First-principles data

HfZr2O5Te (P-3m1) / HSE06 / theoretical least direct gap 0.72 eV
Cs$_{2}$La$_{9}$S$_{9}$ (I4/mmm) / r²SCAN / formation energy -2.1 eV/atom
TiOI (Pmmn) / r2SCAN+rVV10 / formation energy -2.1 eV/atom
ScSeCl (Pmmn) / r2SCAN+rVV10 / formation energy -2.2 eV/atom